First-principles data

wurtzite aluminum nitride, interstitial H atom paired with B substituting for Al, charge 0, spin 1/2, about Cs symmetry, nucleus: Al with 4 N at 1.87 to 1.93 Å, 3.1 Å from the atom with the most spin, mean of 2 alike
functional: DD-PBE0 on HSE06 geometries
remark: this charge is never the stable one
quadrupole coupling eQVzz/h of ²⁷Al: 2.87 MHz
net spin on the atom (in its Voronoi cell): 0.011 electrons